La2LuScO6 in R3, No. 146 / r2SCAN / shear modulus μ 49 GPa / tensile modulus 131 GPa
K2Zn3O4 in C2/c, No. 15 / HSE06 / calculated Eg^dir 3.18 eV
Th4Sn3 in I-43d / PBE / net magnetic moment μ 0.00 μB per atom
CuAlS2 doped to 10^17 cm⁻³ with zinc and prepared at a growth temperature of 500 °C, a copper share of 1 and an anion share of 1 / VASP (PBEsol) / log₁₀ of the hole density in cm⁻³ 19.61 / EA − EV 0.215 eV / base-10 logarithm of the compensating charge per cubic centimeter 14.38 / thermodynamic supersaturation -0.584 eV
LaAuC in C2/m, No. 12 / r²SCAN+rVV10 / formation energy -0.47 eV per atom
KRhS2 in R-3m, No. 166 / r²SCAN+rVV10 / V/N 19.6 Å3/atom
10^19.88 cm⁻³ Ga-doped germanium grown at a temperature of 800 °C / HSE with exchange set by host (25% Si, 33% Ge) (remark: an upper limit) / base-10 logarithm of the compensating charge per cubic centimeter 12
H3CO–Si–O–Si–CH3 dimer under +1.5% strain / PBE / strain and crowding energy E_strain+crowding 0.07 eV per dimer